Computed values

LiBi2NbO6 (Pm), (010)-plane biaxial strain: +2% / PBEsol / hole mass (harmonic mean over directions) 2.674 m_e / energy relative to the unstrained cell 1.257 meV/atom / mean in-plane stress, positive in tension 0.942 GPa
Ag2Al2Se3Te (C2) / mBJ (remark: doubtful) / hole mass (harmonic mean over directions) 0.669 m_e
GaAl3B2As6 (Cm), under biaxial strain of -1.5% in the (001) plane, other dimensions fixed / rSCAN / hole mass (harmonic mean over directions) 0.255 m_e
PbMgSeTe (P3m1) / r²SCAN+rVV10 / hole mass (harmonic mean over directions) 0.483 m_e
SrAl2HfO6 (P4/mmm) / r2SCAN / hole mass (harmonic mean over directions) 0.852 m_e
Ga3Se2S (Cm) / PBE+D3(BJ) / hole mass (harmonic mean over directions) 0.270 m_e
GeO, sheet / PBEsol / hole mass (harmonic mean over directions) 6.613 m_e / highest zone-centre vibration of the computed cell 573.1 cm⁻¹
InGa2AlS6 (R3) / RPBE / hole mass (harmonic mean over directions) 0.638 m_e
CsRbAgInCl6 (F-43m) / PBEsol (remark: doubtful) / hole mass (harmonic mean over directions) 0.609 m_e
BaSrTi2O6 (P4/mmm), -1.5% biaxial strain in the (001) plane / r2SCAN (remark: doubtful) / hole mass (harmonic mean over directions) 1.142 m_e
SiGeN2O (P2_1) / PBE (remark: doubtful) / hole mass (harmonic mean over directions) 6.858 m_e
Mg3Zn2O5 (C2/m), +1.5% uniaxial strain parallel to [001] / PBE (remark: doubtful) / hole mass (harmonic mean over directions) 0.982 m_e
Cu2GaAlO4 (C2/m) / PBE+U (remark: doubtful) / hole mass (harmonic mean over directions) 2.551 m_e
Ga3P2N (Cmc2_1) / LDA / hole mass (harmonic mean over directions) 0.488 m_e
cubic perovskite lanthanum aluminate, +3% [110] uniaxial strain, lateral dimensions fixed / PBE / hole mass (harmonic mean over directions) 0.936 m_e / energy relative to the unstrained cell 10.72 meV/atom / uniaxial stress, positive in tension 10.21 GPa
CdSnO2 (P4mm) / rev-vdW-DF2 / hole mass (harmonic mean over directions) 0.725 m_e
SnGeTiSiO8 (Imm2) / RPBE / hole mass (harmonic mean over directions) 1.595 m_e
matlockite-type BaFI, +1.6% [100] uniaxial strain, lateral dimensions fixed / PBE+D3 (remark: doubtful) / hole mass (harmonic mean over directions) 0.930 m_e
In2Ga3Al3N8 (Pm), +1% biaxial strain in the (100) plane / LDA / hole mass (harmonic mean over directions) 0.529 m_e
GeSc2Se2Te2 (I-4m2), (001)-plane biaxial strain: -2% / PBE (remark: doubtful: the gap is so narrow that the bands may be inverted) / hole mass (harmonic mean over directions) 0.208 m_e
Cd2WGeO6 (R3) / PBE+rVV10L / hole mass (harmonic mean over directions) 1.415 m_e
t-selenium, (0001)-plane biaxial strain: +1% / r²SCAN+D3(BJ) / hole mass (harmonic mean over directions) 0.408 m_e / energy relative to the unstrained cell 0.320 meV/atom / mean in-plane stress, positive in tension 0.189 GPa [measured: unstrained Se (trigonal, P3121): hole mass 1.4 m_e (density-of-states)]
TiSiO4 (titanium orthosilicate) (Cmmm) / LDA+U / hole mass (harmonic mean over directions) 1.586 m_e / shear modulus (Hill average) 140.5 GPa / Young's modulus (Hill average) 359.0 GPa / Poisson's ratio (Hill average) 0.278 / longitudinal speed of sound in a polycrystal 10.31 km/s
Cd5ZnS5Se (P2), +1.5% uniaxial strain along [001] / PBEsol / hole mass (harmonic mean over directions) 0.262 m_e / energy relative to the unstrained cell 0.556 meV/atom / uniaxial stress, positive in tension 0.558 GPa
YInTe2Cl2, sheet / PBEsol / hole mass (harmonic mean over directions) 0.711 m_e
BaSnF6 (barium hexafluorostannate) (R-3) / r2SCAN (remark: doubtful) / hole mass (harmonic mean over directions) 6.155 m_e
ScAlN2 (P4/mmm), (110)-plane biaxial strain: +0.8% / r2SCAN / hole mass (harmonic mean over directions) 0.326 m_e / energy relative to the unstrained cell 1.678 meV/atom / mean in-plane stress, positive in tension 3.573 GPa
Al4Se3S (P3m1), (0001)-plane biaxial strain: +1.6% / r²SCAN+rVV10 / hole mass (harmonic mean over directions) 0.525 m_e
HfSiC2 (R3m) / AM05 (remark: doubtful) / hole mass (harmonic mean over directions) 1.238 m_e
orthorhombic tridymite (silica) (C222_1), -1% uniaxial strain parallel to [010] / LDA (remark: doubtful) / hole mass (harmonic mean over directions) 2.215 m_e
Na2GeO3 (Cmc21), +1.5% biaxial strain in the (001) plane / PBEsol / hole mass (harmonic mean over directions) 3.280 m_e / energy relative to the unstrained cell 2.194 meV/atom / mean in-plane stress, positive in tension 1.697 GPa
alpha-boron suboxide / PBEsol (remark: doubtful) / hole mass (harmonic mean over directions) 0.542 m_e